Compound; Space group; System; Functional; Mean electron effective mass [electron masses]; observed
Sr2HfGeO6; Fm-3m; on the lattice of Sr2HfSnO6; DFT (PBE); 0.34; -
MgZnO2; P-4m2; +1.2% biaxial strain in the (001) plane; DFT (PBE); 0.26; -
wurtzite ZnO; P63mc; +1% uniaxial strain along [1-100]; PBE+U; 0.21; unstrained ZnO (hexagonal, P63mc): electron mass = 0.27 m_e (300 K)
monoclinic ZrSi₂O₆; C2; -; WC; 0.62; -